## SrCuBi [P63/mmc], compare: mixture
PBE against the same mixture results
energy in PBE above the mixture of its competing phases: 18 meV per atom

## CsAs<sub>3</sub>F<sub>10</sub> [Cm, #8], compare: mixture
PBE against the same mixture results
energy in PBE above the mixture of its competing phases: 27 meV per atom

## NiZnGe [F-43m, #216], compare: mixture
PBE against the same mixture results
energy in PBE above the mixture of its competing phases: 53 meV per atom

## KNi<sub>2</sub>Se<sub>2</sub> [I4/mmm, #139], compare: mixture
PBE against the same mixture results
energy in PBE above the mixture of its competing phases: 57 meV per atom

## (PH<sub>4</sub>)(HF<sub>2</sub>) [P-42<sub>1</sub>m, #113], compare: mixture
PBE against the same mixture results
energy in PBE above the mixture of its competing phases: 15 meV per atom

## Ba<sub>2</sub>InO<sub>2</sub>N [Cmc2<sub>1</sub>, #36], compare: mixture
PBE against the same mixture results
energy in PBE above the mixture of its competing phases: 97 meV per atom

## BiCuSeCl<sub>2</sub> [Pnma, #62], compare: mixture
PBE against the same mixture results
energy in PBE above the mixture of its competing phases: 48 meV per atom

## Cs<sub>2</sub>SrF<sub>4</sub> [I4/mmm, #139], compare: mixture
PBE against the same mixture results
energy in PBE above the mixture of its competing phases: 4 meV per atom

## HgTi<sub>4</sub>TaF<sub>4</sub> [R3m, #160], compare: mixture
PBE against the same mixture results
energy in PBE above the mixture of its competing phases: 49 meV per atom

## CaSi(OH)6 [R3], compare: mixture
PBE against the same mixture results
energy in PBE above the mixture of its competing phases: 80 meV per atom

## double perovskite Ba2ScNbO6 [Fm-3m], compare: mixture
PBE against the same mixture results
energy in PBE above the mixture of its competing phases: -75 meV per atom

## Cd(OH)Cl·4H2O [P1], compare: mixture
PBE against the same mixture results
energy in PBE above the mixture of its competing phases: 27 meV per atom

## Hg<sub>4</sub>SeS<sub>3</sub> [Pm, #6], compare: mixture
PBE against the same mixture results
energy in PBE above the mixture of its competing phases: 24 meV per atom

## LiAl(SO4)2 [P-4], compare: mixture
PBE against the same mixture results
energy in PBE above the mixture of its competing phases: 21 meV per atom

## Ir<sub>2</sub>Si [Pnma, #62], compare: mixture
PBE against the same mixture results
energy in PBE above the mixture of its competing phases: 50 meV per atom

## ZnAu<sub>2</sub>RhO<sub>4</sub> [P2/m, #10], compare: mixture
PBE against the same mixture results
energy in PBE above the mixture of its competing phases: 17 meV per atom

## ThRu<sub>3</sub>Si<sub>2</sub> [P6/mmm, #191], compare: mixture
PBE against the same mixture results
energy in PBE above the mixture of its competing phases: 46 meV per atom

## Sr<sub>2</sub>ZrTiO<sub>6</sub> [I4/m, #87], compare: mixture
PBE against the same mixture results
energy in PBE above the mixture of its competing phases: 13 meV per atom

## Sr<sub>3</sub>Ta<sub>5</sub>O<sub>15</sub> [P4/mmm, #123], compare: mixture
PBE against the same mixture results
energy in PBE above the mixture of its competing phases: 22 meV per atom

## La<sub>2</sub>Rh<sub>3</sub>Ge<sub>5</sub> [Ibam, #72], compare: mixture
PBE against the same mixture results
energy in PBE above the mixture of its competing phases: -7 meV per atom

## PdZrF<sub>6</sub> [R-3, #148], compare: mixture
PBE against the same mixture results
energy in PBE above the mixture of its competing phases: -2 meV per atom

## Na6MgS4 [P63mc], compare: mixture
PBE against the same mixture results
energy in PBE above the mixture of its competing phases: 4 meV per atom

## MnNiSn [F-43m], compare: mixture
PBE against the same mixture results
energy in PBE above the mixture of its competing phases: 59 meV per atom

## Hf3Os3BeSi2 [P-62m], compare: mixture
PBE against the same mixture results
energy in PBE above the mixture of its competing phases: -44 meV per atom

## Mg(ClO<sub>4</sub>)<sub>2</sub> [I-4m2, #119], compare: mixture
PBE against the same mixture results
energy in PBE above the mixture of its competing phases: 199 meV per atom

## Li<sub>5</sub>MnN<sub>4</sub> [Pmmn, #59], compare: mixture
PBE against the same mixture results
energy in PBE above the mixture of its competing phases: -36 meV per atom

## Pt<sub>2</sub>GaI<sub>7</sub> [I4<sub>1</sub>, #80], compare: mixture
PBE against the same mixture results
energy in PBE above the mixture of its competing phases: 51 meV per atom